DFT results

Sr4Sn3VO12 (space group P2_1); r²SCAN+U; ΔH_f: -2.6 eV per atom
K2FeF4 (space group I4/mmm); r2SCAN; ΔH_f: -2.8 eV per atom
RbNiSnO4 (space group P2_1/m); r2SCAN; ΔH_f: -1.6 eV per atom
SrCa2Zr2O7 (space group Cmc2_1); r2SCAN; ΔH_f: -3.5 eV per atom
Si2H5O(OH) (space group P21); r²SCAN+rVV10; ΔH_f: -0.8 eV per atom
Li2MnNiP2 (space group P4/nmm); r2SCAN; ΔH_f: -0.7 eV per atom
Sr2TiVO6 (space group P4/mmm); r2SCAN; ΔH_f: -3.2 eV per atom
Li3Co2Si2 (space group R-3m); r2SCAN; ΔH_f: -0.3 eV per atom
ScFeRhGe (space group F-43m); r2SCAN; ΔH_f: -0.5 eV per atom
CoV2O6 (space group C2/m); PBE; ΔH_f: -2.0 eV per atom
Ca(IO3)2 (space group C2/c); r2SCAN; ΔH_f: -1.1 eV per atom [lab value: Ca(IO3)2 (monoclinic, P21/c): formation enthalpy = -1008 kJ/mol]
Tl2Bi2S (space group P-3m1); r²SCAN+rVV10; ΔH_f: -0.2 eV per atom
Cs2K2OsO4 (space group C2/m); r2SCAN; ΔH_f: -1.4 eV per atom
vacancy-ordered double perovskite Cs2TeBr6; PBE; ΔH_f: -1.1 eV per atom
MnBO3 (space group C2/c); PBE+U; ΔH_f: -2.3 eV per atom
Y2Te3 (space group P42/nmc); r2SCAN; ΔH_f: -1.6 eV per atom
Tl2PbSb2O5 (space group Cm), NSP calculation; vdW-DF-cx; ΔH_f: -1.1 eV per atom
Lu10O11(SeO3)4 (space group Aea2); PBEsol; ΔH_f: -2.7 eV per atom
cinnabar-type HgSe (space group P3121); optB86b-vdW; ΔH_f: -0.2 eV per atom [lab value: HgSe (α, F-43m): formation enthalpy = -60 kJ/mol (298.15 K, third-law evaluation, gas flow vapour pressure)]
CsNaCdTe2 (space group Cccm); HSEsol; ΔH_f: -1.0 eV per atom
ZrCo2Al5 (space group I4/mmm); r2SCAN; ΔH_f: -0.5 eV per atom
Ti2Ir2Al (space group I4/mmm); r2SCAN; ΔH_f: -0.9 eV per atom
Rb2CuFeCl6 (space group I4/mmm); HSE06; ΔH_f: -1.4 eV per atom
LiAc2TaO6 (space group P2_1/c); r2SCAN; ΔH_f: -3.4 eV per atom